TaIBr4 (No. 12) | HSE06 | computed band-gap energy 2.44 eV